compound & symmetry & functional & ΔE$_f$ [eV atom⁻¹] \\
\hline
Si6C5Ge & Pmm2 & r2SCAN & -0.08 \\
Si$_5$C$_7$ & #38 & r2SCAN+rVV10 & 0.83 \\